We ran r²SCAN on the (11-21) surface of BaNi2Al9 [P6/mmm] (no spin) and found that its surface formation energy is 1.1 J/m^2. When Ag2CdSiTe3Se(221) [Cm, No. 8] is calculated with r2SCAN+rVV10, the surface formation energy is 0.4 J/m^2. When CuCdAlTe3(100) [C2221, No. 20] is calculated with r2SCAN+rVV10, the surface formation energy is 0.5 J/m^2. When Hf3Cu4Si2(21-30) [P-62m, No. 189] is calculated with r²SCAN, the surface formation energy is 2.2 J/m^2. We ran r²SCAN on the (112) surface of NbNiP [Pnma] (no spin) and found that its surface formation energy is 1.8 J/m^2. We ran r²SCAN on Ag8Ga7RhO16(01-15) [R-3m, No. 166] (remark: may be polar) and found that its surface formation energy is 1.2 J/m^2. When KBaVO4(001) [Pnma, No. 62] is calculated with r²SCAN, the surface formation energy is 0.6 J/m^2. We ran r²SCAN on Pd4Al3Si(21-31) [R3, No. 146] and found that its surface formation energy is 1.4 J/m^2. When PdAu(112) [I41/amd, No. 141] is calculated with r²SCAN, the surface formation energy is 1.2 J/m^2. When 27R-silicon carbide(10-11) is calculated with r²SCAN (remark: may be polar), the surface formation energy is 3.3 J/m^2. In experiments on SiC (phase not stated), the mean surface energy is 2.8 J/m² (ceramic). When Y2Nb2C3(20-1) [C2/m, No. 12] is calculated with r²SCAN, the surface formation energy is 2.0 J/m^2. When LaPt2Si2(112) [P4/nmm, No. 129] is calculated with r2SCAN+rVV10, the surface formation energy is 1.5 J/m^2. We ran r²SCAN on Cu5Si2(010) [Cmcm, No. 63] and found that its surface formation energy is 1.2 J/m^2. We ran r²SCAN on Ag8BiGa7Se8S8(101) [P1, No. 1] and found that its surface formation energy is 0.3 J/m^2. We ran r²SCAN on Ti3Si(110) [P42/n, No. 86] and found that its surface formation energy is 1.9 J/m^2. When the (01-15) surface of Zn2Al3CrO8 [R-3m] is calculated with r²SCAN (remark: may be polar), the surface formation energy is 2.0 J/m^2. We ran r²SCAN on the (10-10) surface of Ba8Pt7HfTe8O48 [P312] (remark: may be polar) and found that its surface formation energy is 1.4 J/m^2. When orthorhombic MoRuP(012) is calculated with r²SCAN, the surface formation energy is 2.4 J/m^2. When CuAuInGaSe4(110) [I-4, No. 82] is calculated with r2SCAN+rVV10, the surface formation energy is 0.4 J/m^2. We ran r2SCAN+U on CaMg24Zn3Ni4O32(001) [I4/mmm, No. 139] and found that its surface formation energy is 0.9 J/m^2. We ran r2SCAN+U+rVV10 on the (01-12) surface of Ni7GeO16 [P-3m1] (no spin) and found that its surface formation energy is 2.0 J/m^2. We ran r²SCAN on IrVO5(11-1) [C2/c, No. 15] and found that its surface formation energy is 0.8 J/m^2. When Pr2NdSi2(201) [P4/mbm, No. 127] is calculated with r²SCAN, the surface formation energy is 1.0 J/m^2. We ran r²SCAN on the (041) surface of MoCr2C [Cmcm] (no spin) and found that its surface formation energy is 3.1 J/m^2. When CaPbAl4O8(110) [Imm2, No. 44] is calculated with r²SCAN, the surface formation energy is 1.4 J/m^2. We ran r²SCAN on Zr2Ta3Ge4(100) [Pnma, No. 62] and found that its surface formation energy is 1.9 J/m^2. We ran PBEsol on the (100) surface of CaPt4Ga2 [P42/mnm] and found that its surface formation energy is 1.6 J/m^2. We ran r²SCAN on Sr3B2S6(112) [C2/c, No. 15] and found that its surface formation energy is 0.4 J/m^2. We ran r2SCAN+rVV10 on the (101) surface of AgHg2AlS4 [I-42m] and found that its surface formation energy is 0.4 J/m^2. We ran r²SCAN on the (310) face of cadmium indium sulfide (CdIn2S4) [Fd-3m, No. 227] and found that its surface formation energy is 0.5 J/m^2. We ran r²SCAN on PmAg4Cd(211) [F-43m, No. 216] and found that its surface formation energy is 1.1 J/m^2. When MnAl2Si(100) [P42/mnm, No. 136] (without spin polarization) is calculated with r²SCAN, the surface formation energy is 2.0 J/m^2.